Calculated properties

## ThBiPo (I4/mmm, no. 139)
r²SCAN+rVV10 results
ΔH_f: -0.9 eV per atom

## LaCu4AuP2 (P4/mmm)
r2SCAN results
ΔH_f: -0.4 eV per atom

## CrSeBr (Pmmn)
r2SCAN results
ΔH_f: -1.0 eV per atom

## TaO2F (Cc)
r2SCAN results
ΔH_f: -3.2 eV per atom

## SrInSn (P63mc)
PBE results
ΔH_f: -0.5 eV per atom

## SrNdInO4 (Cmc2_1, no. 36)
r2SCAN results
ΔH_f: -2.8 eV per atom

## TlBiSCl2 (Pnma, no. 62)
r²SCAN+rVV10 results
ΔH_f: -1.0 eV per atom

## Na2PtP (Cmcm, no. 63)
r²SCAN+rVV10 results
ΔH_f: -0.6 eV per atom

## CaPbTi2O6 (Amm2, no. 38)
r2SCAN results
ΔH_f: -3.0 eV per atom

## Yb2RhAg3 (R-3m, no. 166)
r2SCAN results
ΔH_f: -0.4 eV per atom

## Tl2Cu2ZrS4 (C2/m, no. 12)
r2SCAN results
ΔH_f: -0.9 eV per atom

## ErCCl (C2/m, no. 12)
r²SCAN+rVV10 results
ΔH_f: -1.6 eV per atom

## ThRu (Pm-3m, no. 221)
r2SCAN results
ΔH_f: -0.3 eV per atom
experiment: ThRu (orthorhombic, Cmcm): formation enthalpy -121.8 kJ/mol (298 K)

## NbNBr2 (P21/m)
r²SCAN+rVV10 results
ΔH_f: -1.0 eV per atom

## ordered PbBr0.5Cl1.5 (Pmc2_1, no. 26)
r²SCAN+rVV10 results
ΔH_f: -1.4 eV per atom

## Ca2Sb (I4/mmm)
optB86b-vdW results
ΔH_f: -1.0 eV per atom

## K5Sb3 (Cmcm, no. 63)
r²SCAN+rVV10 results
ΔH_f: -0.5 eV per atom

## AgZrS2 (P6_3/mmc, no. 194)
r2SCAN results
ΔH_f: -1.2 eV per atom

## PbF3 (R-3, no. 148)
r2SCAN results
ΔH_f: -2.3 eV per atom

## TiMoO2(PO4)2 (P4/n, no. 85)
r²SCAN+rVV10 results
ΔH_f: -2.5 eV per atom

## Pt3Sn2Te2 (P-3m1, no. 164)
r²SCAN+rVV10 results
ΔH_f: -0.5 eV per atom

## Sc2Mg (P6/mmm, no. 191)
r2SCAN results
ΔH_f: 0.1 eV per atom

## NbRhGe (F-43m)
r2SCAN results
ΔH_f: -0.7 eV per atom

## In4Se5 (Pm)
r2SCAN results
ΔH_f: -0.6 eV per atom

## Ti2Mo2SnC3 (P3m1, no. 156)
r2SCAN results
ΔH_f: -0.5 eV per atom

## Li3SnSb3Te7 (R3, no. 146)
r2SCAN results
ΔH_f: -0.5 eV per atom

## Rb4Au3 (I-43d, no. 220)
r2SCAN results
ΔH_f: -0.3 eV per atom

## ordered In0.75Ga0.25N (Cm, no. 8)
r2SCAN results
ΔH_f: -0.2 eV per atom

## niobium nitride (NbN) (R-3m, no. 166)
PBEsol results
ΔH_f: -1.2 eV per atom
experiment: NbN (phase not stated): formation enthalpy -59 kcal/mol, or -1.28 eV/atom (298 K)

## TaSeS (P3m1, no. 156)
vdW-DF-cx results
ΔH_f: -1.0 eV per atom

## ordered Rb0.5Na0.5MgF3 (R3, no. 146)
r2SCAN results
ΔH_f: -3.5 eV per atom

## CaRuRhP2 (P4/nmm)
PBE results
ΔH_f: -0.9 eV per atom